Simulation summary

crystal, space group, case, theory, net spin moment [μB per atom]
cubic MgMn4O8, #216, -, GGA-PBE, 0.77
monoclinic Ni2Cl3Br, #12, +1% biaxial strain parallel to (001), LDA, 0.67
orthorhombic MnFe2CoPt8, #25, fixed MnFe2CoNi8 cell, GGA-PBE, 0.96
monoclinic Hf2TiVN4, #10, -, GGA-PBEsol, 0.09
monoclinic TlGeVO5, #15, -, r²SCAN, 0.12
FeCo6Pt, P4/mmm, -1.5% biaxial strain in the (110) plane, GGA-PBE, 1.59
rhombohedral ScBi2FeO6, #146, +1% biaxial strain parallel to (0001), PBEsol+U, 0.50
orthorhombic Gd2GeSi3, #62, -, PBE+U, 0.00